polar orthorhombic (Pca21) ZrO₂, epitaxially strained to the (101) plane of the polar phase at +1% biaxial strain, in its own lowest-energy orientation by DFT (PBEsol) (remark: not checked against measurements) → energy relative to the polar orthorhombic Pca2_1 film -0.2 meV per formula unit